At the HSEsol level, GaIn2P3 in No. 156 shows a calculated smallest direct gap of 1.351 eV.
According to hybrid DFT (HSE06), a sheet of SnPt3Se8 has a calculated smallest direct gap of 2.021 eV.
At the DFT-PBE level, a sheet of Pd5CoCl2 shows a calculated band gap of 0.0 eV.
According to DFT-PBEsol, BiIn3Ni8 in No. 187 has a density of states within about 0.4 eV of the Fermi level of 0.759 states/eV per atom.
According to DFT (LDA), CrMnP2 in Pnnm has a net magnetic moment of 0.1 μB per atom.
At the PBE+D3 level, Ga3In2N5 in No. 5 shows a hole mass (harmonic mean over directions) of 0.188 m_e.
According to PET-OMat-S (machine-learned potential), TaW7N8 in Fmm2 has a bulk modulus of 359 GPa.
According to PET-MAD-S 1.6 (machine-learned potential), Nb2TaZrN4 in No. 187 (uniaxially strained by +3% along [0001]) has an energy relative to the unstrained cell of 15.64 meV/atom and a uniaxial stress, positive in tension of 15.39 GPa.